Simulation summary

reaction Mo(CH2CHCH2)Cp(CO)2* → Mo(cyclo[CCHCHCHCH])(CH2CHCH2)(CO)2* + H* on Mo(110) precovered with 1.1 (Cp) per nm², 1.75 nm² cell
functional: RPBE//rev-vdW-DF2
remark: it may split as it lands
energy barrier for the surface reaction from the adsorbed initial state: 1.20 eV

CH2C(CH)O(ads) → CH2C(C)O(ads) + H(ads) on the Rh(111) surface
functional: r2SCAN+rVV10//rev-vdW-DF2
remark: the same calculation in rev-vdW-DF2 missed its lab check; the slab's lower magnetic state isn't used
energy barrier for the surface reaction from the adsorbed initial state: 0.56 eV

the reaction CH3C* → CH3* + C* on Ru(10-15)
functional: optB88-vdW//rev-vdW-DF2
remark: the same calculation in rev-vdW-DF2 missed its lab check
energy barrier for the surface reaction from the adsorbed initial state: 1.13 eV

reaction CH2NC* → CH2* + CN* on Si-terminated IrSi(011) (axes b < a < c)
functional: rev-vdW-DF2
remark: this method missed its lab check
energy barrier for the surface reaction from the adsorbed initial state: 1.59 eV

scission of surface-bound CH2C into surface-bound CH2 and a carbon adatom on the Si termination of CoSi2(111)
functional: RPBE//rev-vdW-DF2
remark: the surface itself rearranges
energy barrier for the surface reaction from the adsorbed initial state: 1.67 eV

dissociation of adsorbed CH2NH2 into adsorbed CH2NH and H on Si/Ti-terminated C54 TiSi2(131) (a < b < c setting)
functional: optB88-vdW//rev-vdW-DF2
remark: the same calculation in rev-vdW-DF2 missed its lab check
energy barrier for the surface reaction from the adsorbed initial state: 0.96 eV

reaction Ir(acac)* → Ir* + acac* on Ir(211), acac: acetylacetonate
functional: RPBE//rev-vdW-DF2
remark: the saddle is mainly another motion than the bond's breaking
energy barrier for the surface reaction from the adsorbed initial state: 0.55 eV

H loss from CHOH* to give COH* and H* on the Si-terminated (10-11) facet of hexagonal-phase MoSi2
functional: RPBE//rev-vdW-DF2
remark: the barrier may be too low, as DFT didn't follow the whole path
energy barrier for the surface reaction from the adsorbed initial state: 0.97 eV

conversion of adsorbed Mo(NH3)F2 to adsorbed Mo(NH2)(HF)F on Mo/N-terminated β-Mo2N(001)
functional: rev-vdW-DF2
remark: this method missed its lab check
energy barrier for the surface reaction from the adsorbed initial state: 1.03 eV